First-principles data

Calculations on neutral Si on the Mn site (14-fold site) in MnFeSi (P3m1, no. 156) (calculated in a cell of 36 atoms) with r2SCAN+rVV10 (remark: not the ground state; doubtful: the moment doesn't fit the electron count, so bands are partly filled on this k-mesh) yield a net spin moment of the cell of 9.188 μB and a largest spin moment on one atom of 2.690 μB. Calculations on the Sr2Pt2Al3 (001) surface (C2/m, no. 12) (film thickness 19.4 Å) with DFT-r2SCAN yield a mean distance to the nearest neighbour of 2.699 Å, a distance between the film's outermost nuclei of 17.91 Å and a shortest distance between two atoms of 2.478 Å. Calculations on the CdZn4Se2Te3 (010) surface (Cm, no. 8) (film thickness 6.3 Å) with DFT-HSE06 yield a surface energy of 0.31 J/m2. Calculations on the ScHfIrPd (110) surface (F-43m, no. 216) (film thickness 6.9 Å) with r2SCAN+SOC yield a calculated band gap of 0.00 eV. Calculations on cobalt phosphosulfide (CoPS) (Pmn21, no. 31) with r2SCAN+rVV10 yield a hole mass (harmonic mean over directions) of 0.373 m_e. Calculations on the Cs2CaCl2I2 (100) surface (I4/mmm, no. 139) (film thickness 13.5 Å) with GAM yield an ionization energy of 5.14 eV. Calculations on Ge on the Tl site in Li2AgTlCl6 (R3, no. 146) (1-in-4 replacement) with DFT-HSE06 yield a substitution energy of 0.38 eV. Calculations on a neutral Zn self-interstitial in Sr2CuZn2Sb3 (P63/mmc, no. 194) (calculated in a cell of 48 atoms) with r2SCANh yield a calculated gap between filled and empty levels of 0.025 eV. Calculations on PdPtGe (P3m1, no. 156) with DFT-PBEsol yield a volume of 15.7 Å³/atom. With r2SCAN+SOC, we obtain for the (100) surface of LaRh2P2 (P4/nmm) (12.5 Å film) a surface energy of 1.01 J/m2. With DFT-PBEsol, we obtain for the TiNbC (11-20) surface (R3m, no. 160) (film thickness 7.7 Å) a surface energy of 3.29 J/m2. With DFT-r2SCAN, we obtain for neutral B on the S site (site 2 of 4) in CaB2S4 (Cc, no. 9) (42-atom simulation cell, with respect to the elemental phases) a formation energy of 3.25 eV. With DFT-PBEsol, we obtain for the NpPt (010) surface (Cmcm, no. 63) (film thickness 15.4 Å) a net magnetic moment of 2.01 μB/atom. Calculations on a (010) surface slab of La2C2O (~9 Å thick, indexed on the ordered crystal's axes) with DFT-PBEsol yield a work function of 2.30 eV. Calculations on the Cd3HgSe4 (010) surface (Pmn21, no. 31) (film thickness 14.9 Å) with DFT (LDA) yield a calculated smallest direct gap of 0.694 eV. Calculations on the RhSbS (001) surface (P213, no. 198) (film thickness 6.0 Å) with MACE-MPA-0 (machine-learned potential) yield a surface energy of 0.83 J/m2. With rVV10, we obtain for Au substituting for Nb in Nb2C (P-3m1) (1 in 18) (remark: doubtful: it includes the strain energy of another functional's geometry) a substitution energy of 2.45 eV. With DFT-PBEsol, we obtain for the Rh3Ni (110) surface (Pmmm, no. 47) (film thickness 10.8 Å) a surface energy of 2.36 J/m2. With r2SCAN+rVV10, we obtain for As on the S site (site 2 of 2) in a sheet of Mo3S2Se4 (with 16.7% arsenic) (remark: doubtful) an electron affinity of 5.40 eV. With r2SCAN+SOC, we obtain for the SrLa5In6 (100) surface (Immm, no. 71) (film thickness 8.3 Å) (remark: doubtful: it includes the strain energy of another functional's geometry) a surface energy of 0.80 J/m2. With DFT-HSE06, we obtain for Hf on the Ti site (site 2 of 2) in Ti3C2N (C2/m, no. 12) (1-in-15 replacement) (remark: doubtful: it includes the strain energy of another functional's geometry) a substitution energy of 0.43 eV. Calculations on the (110) surface of Sr3Ca4Zn (P4/mmm) (13.7 Å film) with BEEF-vdW yield a density of states within about 0.2 eV of the Fermi level of 1.243 states/eV per atom. Calculations on Bi on the Cd site (site 3 of 4) in Cd4Zn2S3Te3 (P1, no. 1) (1-in-8 replacement) with DFT-PBEsol yield a lattice constant a of 4.289 Å, a lattice constant b of 7.510 Å, a lattice constant c of 11.07 Å, a mean distance from the doped site to its 4 nearest neighbours of 2.825 Å and a change in volume per atom of 1.834 %. With PBEsol+DMFT, we obtain for Heusler FeCo2Ge (Fm-3m) a largest lasting moment of a d shell in the paramagnet of 2.540 μB and a largest instantaneous moment of a d shell of 2.735 μB. Calculations on a neutral Sn vacancy (4-fold site) in Sn2In3AuS8 (R3m) (28-atom cell, from the pure elements) with DFT-r2SCAN yield a formation energy of 0.54 eV. With DFT-r2SCAN, we obtain for neutral vanadium on the Mo site in V6MoFe (Pm-3, no. 200) (calculated in a cell of 32 atoms) a density of states within about 0.4 eV of the Fermi level of 1.047 states/eV per atom. With DFT-HSE06, we obtain for Br on the S site in Sc3CrS6 (R-3, no. 148) (with 4.17% bromine) (remark: doubtful) a calculated widest gap near the Fermi level of 0.927 eV. Calculations on the (110) surface of RuB2 (Pmmn) (9.7 Å film) with DFT-r2SCAN yield a work function of 5.27 eV. With WC, we obtain for the CaYCu2Ge2 (11-20) surface (P-3m1, no. 164) (film thickness 8.4 Å) (remark: doubtful: it includes the strain energy of another functional's geometry) a surface energy of 1.46 J/m2. Calculations on neutral interstitial He in Ru5Rh7 (P2/m, no. 10) (supercell of 24 atoms, under ruthenium-rich conditions) with SevenNet-0 (machine-learned potential) yield a formation energy of -0.17 eV. Calculations on the Mg4Ag3Sn (11-20) surface (R-3m, no. 166) (film thickness 4.7 Å) with HSEsol yield a density of states within about 0.2 eV of the Fermi level of 0.301 states/eV per atom. With DFT-PBEsol, we obtain for a (100) surface slab of SrMnSi (≈10-Å-thick layer with the outermost Sr substituted by La, indices in the ordered crystal's lattice basis) (remark: doubtful) a calculated band gap of 0.00 eV.